Simulation summary

With HSE06 ΔSCF on r2SCAN+rVV10 geometries, we obtain for an O atom (bonded to O, and to Hf of the surface) of intact adsorbed O3 on fluorinated monoclinic HfO2(-111), with 18.3 F per nm² (coverage 0.76 per nm²) (remark: not checked against measurements; the surface is metastable, as it has a lower form; less sure, as electrons probably drifted into a level that the hole pulls down) a ΔBE(O 1s) vs. O bonded to O in O3(g) of -0.91 eV.